Q: What does r2SCAN with HSE06 band edges give for the Mg vacancy in BiMg2O2(PO4) (Pnma, orthorhombic) (growth environment most conducive to this defect, lattice site 4c (0.41, 0.25, 0.8)) (remark: further charges may be stable)?
A: The E_form at the VBM (q = +2) is 2.26 eV, the E_form at the VBM (q = +1) is 3.15 eV, the E_form at the VBM (q = 0) is 4.42 eV, the E_form at the VBM (q = -1) is 4.85 eV and the E_form at the VBM (q = -2) is 6.73 eV.

Task: estimate the r2SCAN with HSE06 band edges result for substitutional Al on the Mg site in MgTa2O6 (Pbcn, orthorhombic) (under the most favorable growth conditions for the defect) (remark: further charges may be stable).
Answer: E_form at the VBM (q = +1) -4.09 eV and E_form at the VBM (q = 0) 0.73 eV